Calculated properties

We ran HSE06 on (NF3)(CF4) (Cm) and found that its calculated least direct gap is 9.42 eV.
We ran HSE06 on Ba3SrGa3Al3O12Te (P1) and found that its calculated least direct gap is 3.29 eV and its calculated band gap with spin-orbit coupling is 3.10 eV.
When monoclinic CaV₂O₆ (C2/m) is calculated with r2SCAN, the calculated least direct gap is 3.18 eV.
We ran HSE06 on rhombohedral ordered Sn₀.₂Si₀.₈ (R-3m) and found that its calculated least direct gap is 0.74 eV.
We ran r2SCAN+U on orthorhombic RbMnHfF₇ (Cmcm) and found that its calculated least direct gap is 5.29 eV.
We ran HSE06 on InAlF4 (Pmc21) and found that its calculated least direct gap is 3.87 eV.
Measurements on NaNO2 (Imm2) find an optical gap of 3.14 eV (single crystal, 298 K, approximate, optical absorption edge). We ran HSE06 on ferroelectric NaNO₂ and found that its calculated least direct gap is 4.55 eV.
We ran HSE06 on monoclinic YScSi₂O₄N₂ (C2/c) and found that its calculated least direct gap is 5.09 eV and its calculated band gap with spin-orbit coupling is 4.85 eV.